First-principles data

| crystal | symmetry | case | functional | cubic forces at classical thermal displacements percent of harmonic | four phonon percent of heat carrying phonons scattering | tunnelling percent of conductivity |
|---|---|---|---|---|---|---|
| ordered BeSe₀.₅S₀.₅ | P4̄m2, #115 | at 300 kelvin | DFT (r2SCAN) | 16 | 4 | 0.00 |
| PdSe₆Br₂ | P1̄, #2 | at 600 kelvin | r2SCAN+rVV10 | 26 | 18 | 19 |
| Sm₃(BO₃)S₃ | P1̄, #2 | at 300 kelvin | DFT (r2SCAN) | 14 | 8 | 8 |
| fluorite-type PtSn2 | Fm-3m | at 300 K | DFT (r2SCAN) | 21 | 8 | 4 |